Simulation summary

According to HSE06+D3, IrOF4 [C2/c] has a magnetic moment per atom of 0.00 μB/atom. According to GGA-PBE, LuSCl [Pmmn, No. 59] has a magnetic moment per atom of 0.00 μB/atom. At the HSE level, Li2SiN2 [P-3m1, No. 164] shows a magnetic moment per atom of 0.00 μB/atom. At the r²SCAN level, Lu2Rh17 [R-3m, No. 166] shows a magnetic moment per atom of 0.22 μB/atom. At the r²SCAN level, LiAu3Sn4 [P63mc] shows a magnetic moment per atom of 0.00 μB/atom. At the r2SCAN+D3 level, MgSi(OH)6 [R3, No. 146] shows a magnetic moment per atom of 0.00 μB/atom. According to GGA-PBE, PbSeO3 [Pnma, No. 62] has a magnetic moment per atom of 0.00 μB/atom. According to r²SCAN, Cu4O5 [C2/m, No. 12] has a magnetic moment per atom of 0.00 μB/atom. At the r²SCAN level, Tm6InPb [Fm-3m, No. 225] (remark: 4f moments left out) shows a magnetic moment per atom of 0.46 μB/atom. At the r2SCAN+rVV10 level, ReCl3 [R32, No. 155] shows a magnetic moment per atom of 0.00 μB/atom. At the r2SCAN+U level, CaNiF6 [R-3, No. 148] shows a magnetic moment per atom of 0.00 μB/atom. At the GGA-PBE level, Dy2MgPd2 [P4/mbm] (remark: 4f moments left out) shows a magnetic moment per atom of 0.00 μB/atom. At the r2SCAN+U level, Mn2Fe3Ti3O12 [P1, No. 1] shows a magnetic moment per atom of 0.70 μB/atom. According to r²SCAN, Ba2AgSb [Fm-3m, No. 225] has a magnetic moment per atom of 0.00 μB/atom. At the r²SCAN level, diaspore-type GaO(OH) shows a magnetic moment per atom of 0.00 μB/atom. At the r2SCAN+rVV10 level, Mn2PtAl2 [Cmmm, No. 65] shows a magnetic moment per atom of 0.00 μB/atom.